Calculated properties

Task: estimate the r2SCAN+rVV10 result for Ir incorporated on the In sublattice (Ir(In)) in InP.
Answer: distance from the Ir atom to its nearest neighbour, P (charge -1) 2.28 Å and displacement of the Ir atom from the lattice site (charge -1) 0.12 Å